Computed values

Compound; System; Functional; Remark; -1/-2 CTL relative to the Al0.5Ga0.5N VBM [eV]; Trap level (-1/-2) below EC of Al0.5Ga0.5N [eV]; -2/-3 CTL relative to the GaN VBM [eV]; Trap level (-2/-3) below EC of GaN [eV]; -2/-3 CTL relative to the Al0.5Ga0.5N VBM [eV]; Trap level (-2/-3) below EC of Al0.5Ga0.5N [eV]
an Al vacancy near the interface of pseudomorphic Al0.5Ga0.5N on GaN(0001); 1.6 Å into the Al0.5Ga0.5N from interface 1, the Ga face, (0001), of GaN against Al0.5Ga0.5N, at a site bonded to 4 N; HSE06 hybrid DFT; "one site in one model; this method missed its lab check"; 2.07; 2.08; 2.12; 1.09; 2.44; 1.71